At the HSE12 level, W3NbSe7Te [P3m1] (+3% uniaxial strain along [1-100], other dimensions held) shows a DOS near E_F (about ±0.4 eV) of 0.169 states/eV per atom. At the LAK level, WVTa4 [Pmmm] shows a DOS near E_F (about ±0.4 eV) of 1.145 states/eV per atom. At the PBEsol level, FeInO4 [P21/c] shows a DOS near E_F (about ±0.4 eV) of 0.303 states/eV per atom, a spin polarisation of the electronic states near the Fermi level of -12.61 % and a maximum site-projected spin moment of 2.148 μB. At the PBEsol level, NpSi2 [C2/c] (+1% biaxial strain in the (010) plane) shows a DOS near E_F (about ±0.4 eV) of 1.845 states/eV per atom, a maximum site-projected spin moment of 3.332 μB, a strain energy of 3.199 meV atom⁻¹ and an average in-plane stress (tensile positive) of 2.888 GPa. At the revTPSS level, NbGeC2 [P3m1] (-1% biaxial strain in the (0001) plane) shows a DOS near E_F (about ±0.4 eV) of 0.327 states/eV per atom. According to r²SCAN, Ir3Ge7-type Mo3Sb7 has a DOS near E_F (about ±0.4 eV) of 0.816 states/eV per atom. According to r²SCAN, Al8Ni2PtIrCo4 [Fmm2] (on the lattice of Ru4IrPtNi2Al8) has a DOS near E_F (about ±0.4 eV) of 0.319 states/eV per atom, a spin polarisation of the electronic states near the Fermi level of 15.12 % and a maximum site-projected spin moment of 1.066 μB. According to mTASK, Pb3CdZr5 [P6_3/mcm] has a DOS near E_F (about ±0.4 eV) of 0.654 states/eV per atom. According to r2SCAN+rVV10, C14 Laves phase Cr2Ti (at 3 GPa) has a DOS near E_F (about ±0.4 eV) of 0.654 states/eV per atom. According to LDA+U, TiNbS4 [C2/m] has a DOS near E_F (about ±0.4 eV) of 0.350 states/eV per atom. According to r²SCAN, Sc3As2Se [P63/mmc] (+3% uniaxial strain along [0001]) has a DOS near E_F (about ±0.4 eV) of 0.338 states/eV per atom, a strain energy of 7.556 meV atom⁻¹ and a uniaxial stress σ (positive in tension) of 3.923 GPa. At the r2SCAN+D3(BJ) level, Sn2ZrHf2Te10 [P-3m1] shows a DOS near E_F (about ±0.4 eV) of 0.265 states/eV per atom. According to HSE06, Sn2Cu4AgNi5 [Cm] has a DOS near E_F (about ±0.4 eV) of 0.341 states/eV per atom. According to HISS, Ti6ZrHfGe4 [Amm2] has a DOS near E_F (about ±0.4 eV) of 0.745 states/eV per atom. At the WC level, HgCu2SiSeTe3 [Cm] (Cm order with 67% unlike pairs) shows a DOS near E_F (about ±0.4 eV) of 0.152 states/eV per atom. According to LDA, PtPdSe3S [P1] has a DOS near E_F (about ±0.4 eV) of 0.221 states/eV per atom.